With HSEsol, we obtain for the (110) tetragonal V2Pt3 surface in I4/mmm, #139 (thickness t = 5.7 Å) a work function Φ of 5.05 eV.
With N12, we obtain for monoclinic AgNCO in P2_1/m, #11 a calculated max. energy gap near EF of 3.243 eV and a calculated energy separation between the highest filled and lowest empty states of 3.243 eV.
Calculations on a sheet of trigonal BeTlSbCl6 in P3, #143 (2L) with HSE yield a calculated energy gap of 3.64 eV.
Calculations on Mo_{Ti} in beta-dialuminium titanium pentaoxide (1-in-6 replacement) with DD-r²SCANH (remark: doubtful: differences from other cells or methods may come from unequal k-meshes, smearings or other settings) yield a largest single-site spin moment (m_max) of 1.197 Bohr magnetons.